Computed values

Q: What does GGA-PBEsol give for the (101) Na4SSe surface [P4/mmm, no. 123] (7.7 Å slab)?
A: The surface energy γ is 0.25 J m⁻².

Q: What does GGA-PBE give for the (001) cotunnite-type barium difluoride surface (12.0 Å slab)?
A: The surface energy γ is 0.36 J m⁻².
As measured, BaF2 (fluorite, Fm-3m) has a surface energy of 0.28 J/m² (controlled cleavage).

Task: estimate the BLYP result for the (100) surface of GaAl [Cmmm] (18.2 Å film) (remark: doubtful: it includes the strain energy of another functional's geometry).
Answer: surface energy γ 0.14 J m⁻²

Task: estimate the SevenNet-l3i5 (machine-learned potential) result for the (111) face of cuprite (red copper oxide) (4.9 Å slab).
Answer: surface energy γ 0.78 J m⁻²

Q: What does LDA give for the (001) theta-aluminum(III) oxide surface (5.5 Å slab) (remark: doubtful: it includes the strain energy of another functional's geometry)?
A: The surface energy γ is 1.69 J m⁻².
In experiments on Al2O3 (phase not stated), the mean surface energy is 0.905 J/m² (polycrystal).

Task: estimate the PET-OMAD-S (machine-learned potential) result for the (101) surface of ThCr2Si2-type BaRh2As2 [I4/mmm] (3.8 Å film).
Answer: surface energy γ 1.02 J m⁻²

Task: estimate the PET-OMat-S (machine-learned potential) result for the (11-20) CdGa4As4S surface [R3m, no. 160] (4.0 Å slab).
Answer: surface energy γ 0.40 J m⁻²

Task: estimate the MACE-MPA-0 (machine-learned potential) result for the (110) WMoGeSi3 surface [P4mm, no. 99] (9.2 Å slab).
Answer: surface energy γ 1.79 J m⁻²

Task: estimate the GGA-PBEsol result for the (11-20) Al2AsBi surface [R3m, no. 160] (8.5 Å slab).
Answer: surface energy γ 0.49 J m⁻²

Q: What does WC give for the (010) Ga3Al2P4As surface [Cm, no. 8] (3.9 Å slab) (remark: doubtful: it includes the strain energy of another functional's geometry)?
A: The surface energy γ is 0.71 J m⁻².

Task: estimate the GGA-PBEsol result for the (100) ZrTiN2 surface [Pmmn, no. 59] (9.3 Å slab) (remark: doubtful: it includes the strain energy of another functional's geometry).
Answer: surface energy γ 2.65 J m⁻²

Task: estimate the optB88-vdW result for the (100) HfZr2Ti3N6 surface [C2/m, no. 12] (9.3 Å slab) (remark: doubtful: it includes the strain energy of another functional's geometry).
Answer: surface energy γ 2.85 J m⁻²

Task: estimate the MACE-MPA-0 (machine-learned potential) result for the (311) nickel surface [Fm-3m, no. 225] (9.4 Å slab).
Answer: surface energy γ 3.18 J m⁻²
Experiment gives Ni (Fm-3m) a mean surface energy of 1.9 J/m² (at high temperature, weighted wire creep).

Task: estimate the PET-OMAD-S (machine-learned potential) result for the (110) HfSnS4 surface [Imma, no. 74] (5.1 Å slab).
Answer: surface energy γ 0.44 J m⁻²

Q: What does GGA-PBEsol give for the (010) hafnium titanate surface [P21/m, no. 11] (5.8 Å slab)?
A: The surface energy γ is 0.43 J m⁻².

Task: estimate the PET-OMat-S+D3(BJ) (machine-learned potential) result for the (100) surface of FeGa3 [P42/mnm] (9.3 Å film).
Answer: surface energy γ 1.95 J m⁻²

Q: What does GGA-PBEsol give for the (010) surface of B4N3P [Cm] (4.1 Å film) (remark: doubtful: it includes the strain energy of another functional's geometry)?
A: The surface energy γ is 1.74 J m⁻².

Task: estimate the PET-OMat-S (machine-learned potential) result for the (100) surface of Pb2SnSe2Te [Imm2] (6.5 Å film).
Answer: surface energy γ 0.45 J m⁻²

Q: What does optB88-vdW give for the (11-20) lanthanum yttriate surface [P3m1, no. 156] (7.6 Å slab) (remark: doubtful: it includes the strain energy of another functional's geometry)?
A: The surface energy γ is 1.37 J m⁻².

Task: estimate the GGA-PBEsol result for the (010) InGa2P3 surface [Imm2, no. 44] (5.9 Å slab).
Answer: surface energy γ 0.86 J m⁻²

Task: estimate the GGA-PBEsol result for the (001) yttrium sesquioxide surface [P-421c, no. 114] (11.7 Å slab).
Answer: surface energy γ 1.32 J m⁻²
Experimentally, Y2O3 (cubic, Ia-3) has a mean surface energy of 1.66 J/m² (surface enthalpy).

Q: What does LDA give for the (110) surface of TiNbGe4 [F222] (4.3 Å film) (remark: doubtful: it includes the strain energy of another functional's geometry)?
A: The surface energy γ is 1.56 J m⁻².

Q: What does LDA give for the (11-20) ScGaN2 surface [P3m1, no. 156] (6.8 Å slab) (remark: doubtful: it includes the strain energy of another functional's geometry)?
A: The surface energy γ is 1.58 J m⁻².

Q: What does GGA-PBE give for the (100) zirconium(IV) oxide surface [P42/nmc, no. 137] (8.9 Å slab) (remark: doubtful: it includes the strain energy of another functional's geometry)?
A: The surface energy γ is 1.29 J m⁻².
Experimentally, ZrO2 (tetragonal, P42/nmc) has a mean surface energy of 0.9 J/m² (powder, nanostructure, surface enthalpy, nanocrystalline, area from XRD crystallite size, oxide melt solution calorimetry).

Q: What does GGA-PBEsol give for the (100) face of matlockite (PbFCl) (4.1 Å slab)?
A: The surface energy γ is 0.21 J m⁻².

Task: estimate the LDA result for the (110) γ-titanium monoaluminide surface (12.0 Å slab) (remark: doubtful: it includes the strain energy of another functional's geometry).
Answer: surface energy γ 1.94 J m⁻²

Task: estimate the SevenNet-l3i5 (machine-learned potential) result for the (11-20) BeGeAs2 surface [R3m, no. 160] (3.8 Å slab).
Answer: surface energy γ 0.55 J m⁻²

Q: What does GGA-PBEsol give for the (11-20) GeC5 surface [P3m1, no. 156] (6.9 Å slab)?
A: The surface energy γ is 1.16 J m⁻².

Q: What does vdW-DF-cx give for the (11-20) PdNi2 surface [P-3m1, no. 164] (4.0 Å slab) (remark: doubtful: it includes the strain energy of another functional's geometry)?
A: The surface energy γ is 2.58 J m⁻².

Task: estimate the r²SCAN result for the (11-20) GaAlBAs3 surface [P3m1, no. 156] (7.7 Å slab).
Answer: surface energy γ 0.60 J m⁻²

Task: estimate the PET-OMat-S (machine-learned potential) result for the (010) Ti2HfCN2 surface [Imm2, no. 44] (6.5 Å slab).
Answer: surface energy γ 1.32 J m⁻²

Task: estimate the MACE-MPA-0 (machine-learned potential) result for the (11-20) surface of Al2PAs [R3m] (11.8 Å film).
Answer: surface energy γ 0.71 J m⁻²